DFT results

Within r2SCAN meta-GGA, an In atom (bonded to 5 O; 3.96 Å from the defect) at an O vacancy holding one H (charge +1; as H on metal; the missing O was bonded to 3 In and 1 Zn; nearest metals In at 1.9 Å, In at 2.5 Å, Zn at 2.6 Å, In at 2.7 Å and In at 3.3 Å) in a-In–Ga–Zn–O with cation ratio In:Ga:Zn = 2:1:1 (remark: such values missed their lab check, which had only other elements; a learned potential made the glass; includes a lasting rearrangement of the glass) is found to have a ¹¹⁵In quadrupolar coupling constant C_Q of -176 MHz and an EFG asymmetry parameter η of 0.68.

Within B2GP-PLYP-D3(BJ)//ωB97X-D3(BJ), the gas-phase dissociative ionization e⁻ + GaMe2Et → GaMeEt⁺ + CH3 + 2 e⁻ (remark: not checked against measurements) is found to have a thermochemical threshold E_th(0 K) of 8.95 eV.